Calculated properties

Within harmonic transition-state theory on RPBE//rev-vdW-DF2, the reaction AlH3F* + TiF3* → TiHF3* + AlH2F* on Al-terminated γ-TiAl(110) (remark: a bond is so stretched that an adsorbate may be little more than its pieces; may include the slab's own magnetism; the barrier may be far too high, as the path may not begin at the reactant's lowest pose; the path may not begin at the reactant's pose) is found to have a common logarithm of the rate constant of the forward reaction in s⁻¹ per site, at 200 °C and unit coverages of 6.0, a common logarithm of the rate constant of the forward reaction in s⁻¹ per site, at 300 °C and unit coverages of 7.1 and a common logarithm of the rate constant of the forward reaction in s⁻¹ per site, at 400 °C and unit coverages of 7.9. the reaction cyclo[C(C(CH3)2)CHCHC(CH3)(O)CHCH]* → cyclo[C(C(CH2)(CH3))CHCHC(CH3)(O)CHCH]* + H* on Ru(10-11) was studied in harmonic transition-state theory on r2SCAN+rVV10//rev-vdW-DF2 (remark: the same calculation in rev-vdW-DF2 missed its lab check on barriers), where its log10 of the rate constant of the forward reaction in s⁻¹ at 200 °C equals 9.9, its log10 of the rate constant of the forward reaction in s⁻¹ at 300 °C equals 10.4, its log10 of the rate constant of the forward reaction in s⁻¹ at 400 °C equals 10.8 and its common logarithm of the rate constant of the back reaction in s⁻¹ per site, at 300 °C and unit coverages equals 4.5. the fragmentation of surface-bound C₂H₅ into surface-bound CH₃ and CH₂ on the (001) face of beta-Mo₂N terminated by molybdenum and nitrogen was studied in harmonic transition-state theory on optB88-vdW//rev-vdW-DF2 (remark: the same calculation in rev-vdW-DF2 missed its lab check on barriers), where its log10 of the rate constant of the forward reaction in s⁻¹ at 200 °C equals 2.0, its log10 of the rate constant of the forward reaction in s⁻¹ at 300 °C equals 4.0, its log10 of the rate constant of the forward reaction in s⁻¹ at 400 °C equals 5.4 and its common logarithm of the rate constant of the back reaction in s⁻¹ per site, at 300 °C and unit coverages equals 2.0. the reaction CCHCHCHC* + O* → CCHCHCC* + OH* on the Mo(110) surface was studied in harmonic transition-state theory on rev-vdW-DF2 (remark: this method missed its lab check on barriers), where its common logarithm of the rate constant of the forward reaction in s⁻¹ per site, at 200 °C and unit coverages equals -3.6, its common logarithm of the rate constant of the forward reaction in s⁻¹ per site, at 300 °C and unit coverages equals -0.7, its common logarithm of the rate constant of the forward reaction in s⁻¹ per site, at 400 °C and unit coverages equals 1.3 and its common logarithm of the rate constant of the back reaction in s⁻¹ per site, at 300 °C and unit coverages equals 5.4. Within harmonic transition-state theory on optB88-vdW//rev-vdW-DF2, the Al(CH₃)₂Cl₂* fragmentation step giving Al(CH₃)Cl₂* + CH₃* on a NiAl(110) slab with an Al/Ni mixed termination (remark: the same calculation in rev-vdW-DF2 missed its lab check on barriers; an earlier saddle may be higher; only an estimate, as no saddle converged) is found to have a log10 of the rate constant of the forward reaction in s⁻¹ at 200 °C of 1.4, a log10 of the rate constant of the forward reaction in s⁻¹ at 300 °C of 3.2, a log10 of the rate constant of the forward reaction in s⁻¹ at 400 °C of 4.5 and a common logarithm of the rate constant of the back reaction in s⁻¹ per site, at 300 °C and unit coverages of 3.1. Within harmonic transition-state theory on RPBE//rev-vdW-DF2, SiH₂F(ads) → SiHF(ads) + H(ads) on NiSi(111) with mixed Ni/Si termination is found to have a log10 of the rate constant of the forward reaction in s⁻¹ at 200 °C of 7.6, a log10 of the rate constant of the forward reaction in s⁻¹ at 300 °C of 8.5, a log10 of the rate constant of the forward reaction in s⁻¹ at 400 °C of 9.1 and a common logarithm of the rate constant of the back reaction in s⁻¹ per site, at 300 °C and unit coverages of 4.6. the reaction Hf(N(CH3)2)* → Hf* + N(CH3)2* on Si-terminated HfSi(210) (axes b < c < a) was studied in harmonic transition-state theory on optB88-vdW//rev-vdW-DF2 (remark: the same calculation in rev-vdW-DF2 missed its lab check on barriers), where its log10 of the rate constant of the forward reaction in s⁻¹ at 200 °C equals -2.1, its log10 of the rate constant of the forward reaction in s⁻¹ at 300 °C equals 0.6, its log10 of the rate constant of the forward reaction in s⁻¹ at 400 °C equals 2.5 and its common logarithm of the rate constant of the back reaction in s⁻¹ per site, at 300 °C and unit coverages equals 8.3. Within harmonic transition-state theory on RPBE//rev-vdW-DF2, the reaction cyclo[C(CH2CH3)(SiCl2)CHCHCHCH]* → (EtCp)* + SiCl2* on Si-terminated IrSi(011) (axes b < a < c) is found to have a log10 of the rate constant of the forward reaction in s⁻¹ at 200 °C of 4.5, a log10 of the rate constant of the forward reaction in s⁻¹ at 300 °C of 6.1, a log10 of the rate constant of the forward reaction in s⁻¹ at 400 °C of 7.2 and a common logarithm of the rate constant of the back reaction in s⁻¹ per site, at 300 °C and unit coverages of 1.7. Within harmonic transition-state theory on optB88-vdW//rev-vdW-DF2, NH₂(ads) → NH(ads) + H(ads) on CoSi₂(110) with mixed Co/Si termination (remark: the same calculation in rev-vdW-DF2 missed its lab check on barriers) is found to have a log10 of the rate constant of the forward reaction in s⁻¹ at 200 °C of 2.1, a log10 of the rate constant of the forward reaction in s⁻¹ at 300 °C of 4.0, a log10 of the rate constant of the forward reaction in s⁻¹ at 400 °C of 5.4 and a common logarithm of the rate constant of the back reaction in s⁻¹ per site, at 300 °C and unit coverages of 3.5. the reaction hfac* → CF3CCHC(CF3)O* + O* on Al-terminated θ-CuAl2(001) (hfac: hexafluoroacetylacetonate) was studied in harmonic transition-state theory on r2SCAN+rVV10//rev-vdW-DF2 (remark: the same calculation in rev-vdW-DF2 missed its lab check on barriers; the surface itself rearranges), where its log10 of the rate constant of the forward reaction in s⁻¹ at 200 °C equals 10.7, its log10 of the rate constant of the forward reaction in s⁻¹ at 300 °C equals 11.2, its log10 of the rate constant of the forward reaction in s⁻¹ at 400 °C equals 11.5 and its common logarithm of the rate constant of the back reaction in s⁻¹ per site, at 300 °C and unit coverages equals -2.1. Ti(NH₂)F(ads) → Ti(NH₂)(ads) + F(ads) on TiN(100) with mixed N/Ti termination was studied in harmonic transition-state theory on r2SCAN+rVV10//rev-vdW-DF2 (remark: the same calculation in rev-vdW-DF2 missed its lab check on barriers), where its log10 of the rate constant of the forward reaction in s⁻¹ at 200 °C equals -7.5, its log10 of the rate constant of the forward reaction in s⁻¹ at 300 °C equals -3.7, its log10 of the rate constant of the forward reaction in s⁻¹ at 400 °C equals -1.1 and its common logarithm of the rate constant of the back reaction in s⁻¹ per site, at 300 °C and unit coverages equals 9.2. the splitting of surface-bound C₂H₄ into 2 surface-bound CH₂ fragments on silicon-terminated TaSi₂(101̄2) was studied in harmonic transition-state theory on RPBE//rev-vdW-DF2 (remark: the surface itself rearranges), where its log10 of the rate constant of the forward reaction in s⁻¹ at 200 °C equals 1.8, its log10 of the rate constant of the forward reaction in s⁻¹ at 300 °C equals 3.8, its log10 of the rate constant of the forward reaction in s⁻¹ at 400 °C equals 5.3, its common logarithm of the rate constant of the back reaction in s⁻¹ per site, at 300 °C and unit coverages equals 2.8 and its log10 of the fraction of gas-phase collisions with the surface that lead to reaction at 300 °C equals -10.6. Within harmonic transition-state theory on r2SCAN+rVV10//rev-vdW-DF2, the reaction SiICH2CHCH2* → CH2CHCH2* + SiI* on Ni-terminated δ-Ni2Si(100) (axes b < a < c) (remark: the same calculation in rev-vdW-DF2 missed its lab check on barriers; the saddle has no imaginary mode on a rigid slab; an earlier saddle may be higher) is found to have a log10 of the rate constant of the forward reaction in s⁻¹ at 200 °C of 4.2, a log10 of the rate constant of the forward reaction in s⁻¹ at 300 °C of 5.8 and a log10 of the rate constant of the forward reaction in s⁻¹ at 400 °C of 6.9. Within harmonic transition-state theory on r2SCAN+rVV10//rev-vdW-DF2, Al(CH₃)Cl₂* dissociation to AlCl₂* + CH₃* on RuAl(100)-Al (remark: the same calculation in rev-vdW-DF2 missed its lab check on barriers) is found to have a log10 of the rate constant of the forward reaction in s⁻¹ at 200 °C of -0.8, a log10 of the rate constant of the forward reaction in s⁻¹ at 300 °C of 1.6, a log10 of the rate constant of the forward reaction in s⁻¹ at 400 °C of 3.3, a common logarithm of the rate constant of the back reaction in s⁻¹ per site, at 300 °C and unit coverages of 8.2 and a log10 of the fraction of gas-phase collisions with the surface that lead to reaction at 300 °C of 0.0. the elementary step CH₃NH₂* + * → CH₃NH* + H* on NbSi₂(101̄2) with Si termination was studied in harmonic transition-state theory on r2SCAN+rVV10//rev-vdW-DF2 (remark: the same calculation in rev-vdW-DF2 missed its lab check on barriers; the surface itself rearranges), where its log10 of the rate constant of the forward reaction in s⁻¹ at 200 °C equals 3.3, its log10 of the rate constant of the forward reaction in s⁻¹ at 300 °C equals 5.1 and its log10 of the rate constant of the forward reaction in s⁻¹ at 400 °C equals 6.3. the reaction NCCN* → CCN* + N* on Rh(211) was studied in harmonic transition-state theory on optB88-vdW//rev-vdW-DF2 (remark: the same calculation in rev-vdW-DF2 missed its lab check on barriers), where its log10 of the rate constant of the forward reaction in s⁻¹ at 200 °C equals 4.9, its log10 of the rate constant of the forward reaction in s⁻¹ at 300 °C equals 6.5, its log10 of the rate constant of the forward reaction in s⁻¹ at 400 °C equals 7.6 and its common logarithm of the rate constant of the back reaction in s⁻¹ per site, at 300 °C and unit coverages equals -0.5. Within harmonic transition-state theory on optB88-vdW//rev-vdW-DF2, the reaction Si(CH3)2(N(C(CH3)(NCH(CH3)2))(CH(CH3)2))* → Si(CH3)(N(C(CH3)(NCH(CH3)2))(CH(CH3)2))* + CH3* on Cu(111) (remark: the same calculation in rev-vdW-DF2 missed its lab check on barriers; a lower path, on which other bonds change too, may exist; the barrier may be too low, as DFT didn't follow the whole path) is found to have a log10 of the rate constant of the forward reaction in s⁻¹ at 200 °C of -3.4, a log10 of the rate constant of the forward reaction in s⁻¹ at 300 °C of -0.5, a log10 of the rate constant of the forward reaction in s⁻¹ at 400 °C of 1.5 and a common logarithm of the rate constant of the back reaction in s⁻¹ per site, at 300 °C and unit coverages of 5.7. Within harmonic transition-state theory on RPBE//rev-vdW-DF2, the elementary step CH₂C(C)N* + * → CH₂CC* + N* on Al₃Ta(110) with Al termination is found to have a log10 of the rate constant of the forward reaction in s⁻¹ at 200 °C of -0.2, a log10 of the rate constant of the forward reaction in s⁻¹ at 300 °C of 2.3, a log10 of the rate constant of the forward reaction in s⁻¹ at 400 °C of 4.0 and a common logarithm of the rate constant of the back reaction in s⁻¹ per site, at 300 °C and unit coverages of 5.6. Within harmonic transition-state theory on optB88-vdW//rev-vdW-DF2, IrF₆* dissociation to IrF₅* + F* on NH/Ir(111) with 5.8 NH species/nm² (supercell area of 1.03 nm²) (remark: the same calculation in rev-vdW-DF2 missed its lab check on clean surfaces' barriers; the layer rearranges into a higher form than its reference, and a lower one may exist; may be too fast, as any rise to the separated fragments isn't counted) is found to have a log10 of the rate constant of the forward reaction in s⁻¹ at 200 °C of 6.6, a log10 of the rate constant of the forward reaction in s⁻¹ at 300 °C of 7.6, a log10 of the rate constant of the forward reaction in s⁻¹ at 400 °C of 8.3 and a log10 of the reactive sticking probability at 300 °C, assuming no blocking by the layer of 0.0. Within harmonic transition-state theory on RPBE//rev-vdW-DF2, the reaction CpH* → (Cp)* + H* on N-terminated ε-TaN(10-11) is found to have a log10 of the rate constant of the forward reaction in s⁻¹ at 200 °C of 0.4, a log10 of the rate constant of the forward reaction in s⁻¹ at 300 °C of 2.8, a log10 of the rate constant of the forward reaction in s⁻¹ at 400 °C of 4.5, a common logarithm of the rate constant of the back reaction in s⁻¹ per site, at 300 °C and unit coverages of -2.5 and a log10 of the fraction of gas-phase collisions with the surface that lead to reaction at 300 °C of -5.3. the reaction Mo(CO)4* → Mo(CO)3* + CO* on Si-terminated hexagonal MoSi2(10-11) was studied in harmonic transition-state theory on r2SCAN+rVV10//rev-vdW-DF2 (remark: the same calculation in rev-vdW-DF2 missed its lab check on barriers), where its log10 of the rate constant of the forward reaction in s⁻¹ at 200 °C equals 8.3, its log10 of the rate constant of the forward reaction in s⁻¹ at 300 °C equals 9.2, its log10 of the rate constant of the forward reaction in s⁻¹ at 400 °C equals 9.9 and its common logarithm of the rate constant of the back reaction in s⁻¹ per site, at 300 °C and unit coverages equals 1.8. the surface reaction cyclo[C(CH₂CH₃)(SiH₃)CHCHCHCH](ads) → EtCp(ads) + SiH₃(ads) on Ru/Si-terminated RuSi(110) (CsCl structure) was studied in harmonic transition-state theory on rev-vdW-DF2 (remark: this method missed its lab check on barriers; it probably has a faster way to split), where its log10 of the rate constant of the forward reaction in s⁻¹ at 200 °C equals 2.5, its log10 of the rate constant of the forward reaction in s⁻¹ at 300 °C equals 4.7, its log10 of the rate constant of the forward reaction in s⁻¹ at 400 °C equals 6.2, its common logarithm of the rate constant of the back reaction in s⁻¹ per site, at 300 °C and unit coverages equals 3.8 and its log10 of the fraction of gas-phase collisions with the surface that lead to reaction at 300 °C equals 0.0. the reaction Al(MeCp)(CH3)2* → Al(CH3)2* + (MeCp)* on Al/Sc-terminated Al3Sc(111) was studied in harmonic transition-state theory on r2SCAN+rVV10//rev-vdW-DF2 (remark: the same calculation in rev-vdW-DF2 missed its lab check on barriers), where its log10 of the rate constant of the forward reaction in s⁻¹ at 200 °C equals 11.4, its log10 of the rate constant of the forward reaction in s⁻¹ at 300 °C equals 11.7, its log10 of the rate constant of the forward reaction in s⁻¹ at 400 °C equals 11.8, its common logarithm of the rate constant of the back reaction in s⁻¹ per site, at 300 °C and unit coverages equals 3.6 and its log10 of the fraction of gas-phase collisions with the surface that lead to reaction at 300 °C equals 0.0. the decomposition of adsorbed SiBrCl₂ to adsorbed SiCl₂ and adsorbed Br on silicon-terminated TiSi(210) (indexed with b < c < a) was studied in harmonic transition-state theory on optB88-vdW//rev-vdW-DF2 (remark: the same calculation in rev-vdW-DF2 missed its lab check on barriers), where its log10 of the rate constant of the forward reaction in s⁻¹ at 200 °C equals 12.0, its log10 of the rate constant of the forward reaction in s⁻¹ at 300 °C equals 12.1, its log10 of the rate constant of the forward reaction in s⁻¹ at 400 °C equals 12.2 and its common logarithm of the rate constant of the back reaction in s⁻¹ per site, at 300 °C and unit coverages equals 10.8.